Computed values

hexagonal GaN, pair made of a Ca atom occupying a Ga lattice site and a Zn atom occupying a Ga lattice site (Ca_Ga–Zn_Ga), charge -1, spin 1/2, about Cs symmetry, nucleus: Ga with 4 N at 1.91 to 1.96 Å, 3.42 Å from the atom with the most spin, mean of 2 alike / PBEsol on HSE06 geometries (remark: the isotropic part lacks core polarization) / ⁶⁹Ga isotropic hyperfine coupling: -12.9 MHz / dipolar hyperfine coupling T(⁶⁹Ga) (A∥ = A_iso + 2T): 0.39 MHz